First-principles data

[DFT-r2SCAN] Sc3RhIn3Si2 (space group P-62m): CIELAB lightness = 75, a* value = 2, b* coordinate in CIELAB colour space = -5, C*_ab = 5
[DFT-r2SCAN] rhombohedral SrMo6S8 (space group R-3): Mo local moment = 0.16 μ_B
[r2SCAN+rVV10] tetragonal In2AsP (space group I-42d): effective mass of electrons in the (001) plane = 0.051 m0, electron effective mass along c = 0.050 m0
[DFT-r2SCAN] La4N2BrCl (space group P-6m2): atomic volume = 22.7 Å3/atom